Simulation summary

r²SCAN run on orthorhombic zinc gallium rhodium oxide ZnGaRhO4 (Imma) finished: energy of formation = -1.59 eV per atom
r2SCAN+U run on triclinic K4NaCaNi6O12 (P1) finished: energy of formation = -1.40 eV per atom
r2SCAN+rVV10 run on hexagonal SiNF (P63mc) finished: energy of formation = -2.11 eV per atom
r²SCAN run on hexagonal Nb15Si4N21 (P-6m2) finished: energy of formation = -1.28 eV per atom
r²SCAN run on D019 Co3Pt finished: energy of formation = -0.12 eV per atom
r2SCAN+rVV10 run on orthorhombic cesium tantalum telluride Cs3TaTe4 (Pnma) finished: energy of formation = -1.04 eV per atom
r2SCAN+rVV10 run on rhombohedral MgSb2S4 (R-3m) finished: energy of formation = -0.64 eV per atom
r²SCAN run on Cs2SnBr2Cl4 (I4/mmm) finished: energy of formation = -1.68 eV per atom
rev-vdW-DF2 run on tetragonal Sr2Te5Cl2 (P-4m2) finished: energy of formation = -1.11 eV per atom
r²SCAN run on cubic intermetallic ScMgAu2 (Fm-3m) finished: energy of formation = -0.78 eV per atom
r²SCAN run on orthorhombic cobalt iridium antimonide CoIrSb6 (Pmmn) finished: energy of formation = -0.26 eV per atom
r2SCAN+rVV10 run on monoclinic MgZnGe2As4 (C2) finished: energy of formation = -0.28 eV per atom
r²SCAN run on monoclinic nickel iridium germanide NiIr3Ge4 (Pm) finished: energy of formation = -0.34 eV per atom
r²SCAN run on monoclinic Bi6Mo2TeO18 (Pc) finished: energy of formation = -1.57 eV per atom
r2SCAN+rVV10 run on orthorhombic barium palladium fluoride BaPdF4 (Cmc21) finished: energy of formation = -2.84 eV per atom
r2SCAN+U run on Ag4PbNiO6 (P312) finished: energy of formation = -0.55 eV per atom